According to r2SCAN meta-GGA, CaFe2Ga2C in P4/mmm has a states at the Fermi level of 0.28 per eV per atom.
At the r2SCAN meta-GGA level, Ag2 Au6 Pt1 in C2/m shows a states at the Fermi level of 0.28 per eV per atom.